Calculated properties

1. monoclinic SnPtS₂Se₂ (No. 10), nanosheet, 2-layer slab: r2SCAN+D3(BJ) avg. NN distance r_NN 2.465 Å, thickness between the outermost atoms 8.660 Å, mean spacing of neighbouring layers 5.785 Å